Simulation summary

We ran r2SCAN+U+rVV10 on MnCrHfO7 in No. 148 and found that its density is 5.36 g/cm³ and its energy above competing phases is 48 meV/atom. We ran an optimally tuned hybrid with spin-orbit coupling on TaO(AsO4) in No. 14 and found that its theoretical band gap is 6.12 eV. We ran DFT (r2SCAN) on the (10-10) surface of Na3RhAu2Sn3 in P-62m and found that its work function is 3.09 eV. When the (001) surface of Cd2HfO4 in P4122 is calculated with DFT (r2SCAN) (remark: may be polar), the surface energy is 1.44 J/m².